| Crystal | System | Theory | Remark | min. Al-Ru bond distance [Å] | Longest Al–Ru bond length [Å] | Shortest Al–Al bond [Å] | Longest Al–Al bond length [Å] | Distance from Al to the nearest C atom of the adsorbate [Å] | Al-C bond length to adsorbate (max) [Å] |
|---|---|---|---|---|---|---|---|---|---|
| clean (110) surface of RuAl | surface Al atom (bonded to 6 Ru and 3 Al, and to 2 C of the adsorbate; 0.3 Å below the adsorbate-free surface's top heavy atom) beside reacted HfCp(NMe2)3 (split into C11H22HfN3 (on Al and Ru) and H (on Ru)), 1.00 nm⁻² coverage | r2SCAN+rVV10 | other products may be lower | 2.41 | 2.61 | 2.78 | 2.99 | 2.14 | 2.15 |